Calculated properties

According to rev-vdW-DF2, NbSn2S3Se3 in R3, rhombohedral (external pressure of 2 GPa) (remark: doubtful: the average over energy may be far from the value at the Fermi level itself, and can even change the other way) has an average DOS within approximately ±0.2 eV of the Fermi level of 0.247 states/eV per atom.
According to PBEsol, ordered Ta1.5Nb0.5O5 in Cm, monoclinic (biaxially strained by -1.6% in the (001) plane) has an effective mass of electrons of 0.73 m_0.
At the PBEsol level, FeCo2Pt5 in Imma, orthorhombic shows a net magnetization of 1.07 μ_B/atom.
According to HSE06, spinel CdAl2O4 in Fd-3m (at 4 GPa) has a Voigt-Reuss-Hill Poisson ratio ν_VRH of 0.343, a polycrystalline longitudinal sound velocity of 7.686 km s⁻¹, a transverse elastic wave velocity in the polycrystal of 3.754 km s⁻¹ and an elastic-constant Debye temperature TD of 576.7 K.
At the PBEsol level, Cs2UO4 in Cmmm, orthorhombic shows a volume of 26.2 Å3/atom.
According to LDA, C27H22N2O in P-1, triclinic (external pressure of 3 GPa) has a calculated minimum direct energy gap of 1.861 eV.
According to PBEsol+D3(BJ), CdAu5P in P4/mmm, tetragonal has an average DOS within approximately ±0.2 eV of the Fermi level of 0.351 states/eV per atom.
According to M05-2X, Sb2Te3 in P-3m1 (+2% uniaxial strain along [1-100]) (remark: doubtful) has a calculated VBM–CBM gap of 2.39 eV. As measured, unstrained Sb2Te3 (rhombohedral, R-3m) has a band gap of 0.3 eV.
According to r2SCAN+D3(BJ), C10Br8 in P21/c has a crystal density of 3.280 g/cm^3, a ⟨dNN⟩ of 1.611 Å, a lattice constant a of 10.03 Å, a unit-cell parameter b of 9.642 Å, a lattice parameter c of 8.284 Å and a lattice parameter β (conventional cell) of 106.3 deg.
According to r2SCAN, BaAgF6 in R-3m, rhombohedral has a volume of 14.7 Å3/atom.
At the r2SCAN level, KHf2PbO6 in C2/c, monoclinic shows a volume of 17.4 Å3/atom.
At the HSE06 level, Ca4HgSe5 in R-3m shows a calculated minimum direct energy gap of 2.387 eV.
According to PET-OMat-S (machine-learned potential), Mn3FePt4 in P4/mmm, tetragonal (remark: not the ground state) has a volume of 14.7 Å3/atom.
According to PBEsol, ordered ScIn0.5Ga0.5O3 in R3, rhombohedral has a bulk modulus B of 185 GPa.
According to GFN1-xTB (tight binding), GaB3N4 in Imm2, orthorhombic (remark: doubtful: it relaxed to a cell whose proportions differ from the given one's by over 8%) has an effective mass of electrons of 1.14 m_0.
According to r2SCAN, FrKScAgCl6 in F-43m, cubic has a ΔHf of -2.03 eV/atom.